Simulation summary

Calculations on migration of F atoms through the bulk iridium lattice with r²SCAN (remark: this method missed its lab check) yield a migration barrier of the pair of substitutional F and a vacancy on Ir sites of 2.64 eV and a migration barrier of the interstitial F of 1.59 eV.